Computed values

## a-Al$_2$O$_3$ with OH coverage of 7.2 nm⁻², Cl atom (in Cl5Si2; bonded to Si; one of 5 alike) of the adsorbed product of the step O-H* + Si2Cl6 → O-Si(SiCl3)Cl2* + HCl (SiCl3 = trichlorosilyl), θ = 0.90 nm⁻²
PBEsol ΔSCF on r2SCAN+rVV10 geometries results
remark: its lab check passed, but had no case like this; one small patch, and a learned potential made the glass; the surface is metastable, as it has a lower form; the product may have lower forms
core-level Cl 2p3/2 binding energy (from the vacuum level of the adsorbate-free surface, calibrated to one measured line): 205.18 eV